DFT results

| Formula | System | Theory | Remark | Isotropic hyperfine coupling constant of ⁶⁷Zn [MHz] | ⁶⁷Zn dipolar hyperfine coupling T (A∥ = a$_{iso}$ + 2T) [MHz] |
|---|---|---|---|---|---|
| wurtzite ZnO | Ag-N pair (Ag$_{\mathrm{Zn}}$–N$_{\mathrm{O}}$), charge 0, spin 1, about C1 symmetry, nucleus: Zn with 3 O at 1.95 to 1.98 Å and 1 N at 1.97 Å, 1.97 Å from the atom with the most spin | HSE06 hybrid DFT | the ground state is unsure; the isotropic part lacks core polarization | -12.6 | 1.52 |